Computed values

C$_{8}$H$_{7}$BrO$_{2}$ (space group P$\bar{1}$, triclinic), under biaxial strain of +1% in the (001) plane
functional: r²SCAN+D3(BJ)
longest distance from C to its first shell of neighbours: 1.466 Å
strain normal to the (001) plane: -0.909 %

C3H5N3O8 (space group Cmc21), at 8 GPa
functional: r²SCAN+D3(BJ)
longest distance from C to its first shell of neighbours: 1.079 Å
change in volume: -20.16 %